Calculations on the Ru interstitial in ceria (CeO2) (space group Fm-3m) with r2SCAN yield a QTAIM charge of the Ru atom with the defect in the +4 charge state of 1.59 e, a QTAIM charge of the Ru atom with the defect in the +3 charge state of 1.40 e and a QTAIM charge of the Ru atom with the defect in the +2 charge state of 1.21 e.
Calculations on interstitial Ru in Si2ON2 (space group Cmc21) with r2SCAN yield a QTAIM charge of the Ru atom with the defect in the +2 charge state of 1.03 e, a QTAIM charge of the Ru atom with the defect in the +1 charge state of 0.55 e, a QTAIM charge of the Ru atom with the defect in the 0 charge state of -0.13 e, a QTAIM charge of the Ru atom with the defect in the -1 charge state of -0.55 e, a QTAIM charge of the Ru atom with the defect in the -2 charge state of -1.19 e and a QTAIM charge of the Ru atom with the defect in the -3 charge state of -1.56 e.
Calculations on Ru on In's site in zinc-blende InAs (space group F-43m) with r²SCAN+rVV10 yield a QTAIM charge of the Ru atom with the defect in the +1 charge state of 0.16 e.
With r²SCAN+rVV10, we obtain for the Ru interstitial in As2Se3 (space group C2/m) a QTAIM charge of the Ru atom with the defect in the +2 charge state of 0.38 e and a QTAIM charge of the Ru atom with the defect in the 0 charge state of 0.23 e.
With r²SCAN+rVV10, we obtain for substitutional Ru on the Mo site in rhombohedral MoS2 (remark: this charge state isn't settled) a QTAIM charge of the Ru atom with the defect in the 0 charge state of 0.61 e and a QTAIM charge of the Ru atom with the defect in the -1 charge state of 0.62 e.
With r2SCAN, we obtain for substitutional Ru on the Ti site in ordered PbZr0.5Ti0.5O3 (space group R3m) a QTAIM charge of the Ru atom with the defect in the +4 charge state of 2.40 e, a QTAIM charge of the Ru atom with the defect in the +3 charge state of 2.34 e, a QTAIM charge of the Ru atom with the defect in the +2 charge state of 2.28 e, a QTAIM charge of the Ru atom with the defect in the +1 charge state of 2.18 e, a QTAIM charge of the Ru atom with the defect in the 0 charge state of 1.92 e and a QTAIM charge of the Ru atom with the defect in the -1 charge state of 1.60 e.